Computed values

crystal  symmetry  case  functional  remark  result
hydrogen interstitial defect in amorphous In-Sn-Zn oxide of metal composition In:Sn:Zn = 4:1:1  -  150-atom supercell, sample 1, E$_{F}$ at the CBM, referenced to ½H$_{2}$  HISS  a learned potential made the glass; not checked against measurements; includes a lasting rearrangement of the glass  formation energy E$_{f}$ at the most favorable site for OH with two neighboring trapped electrons at charge -1 0.00 eV
V$_{2}$AlC  P6$_{3}$/mmc  vacancy-assisted Cd migration, substitutional on the Al site, paired with V_Al  RPBE on r²SCAN geometries  not checked against measurements; activation energies built on it missed their lab check  barrier to migration parallel to the (001) plane 0.74 eV; highest saddle-point energy for solute jumps, relative to the most stable solute–vacancy pair 0.58 eV